First-principles data

With r²SCAN, we obtain for V_O near the amorphous-Al2O3/ZnO(11-20) interface (a-Al2O3 side, 2.3 Å from interface 2, site with 3 Al nearest neighbors) (remark: one site in one model; shallow levels aren't counted; a nearby site is lower; a lower state of another sort isn't counted; a lower structure may be missing) a stable charge state q at E_F = E_V (ZnO) of 2 e and a q (E_F at ZnO CBM) of 1 e.